DFT results

Sn$_{3}$Ge (P$\bar{4}$m2, #115), -2.4% (001) biaxial strain; DFT-PBE; strain normal to the (001) plane: 2.209 %
LiInTe$_{2}$ (P3m1, #156); PET-MAD-S 1.6 (machine-learned potential); shear modulus (Hill average): 8.97 GPa; Young's modulus (Hill average): 23.90 GPa; elastic constant C11: 44.47 GPa; elastic constant C12: 20.78 GPa; elastic constant C13: 11.67 GPa; elastic constant C33: 38.36 GPa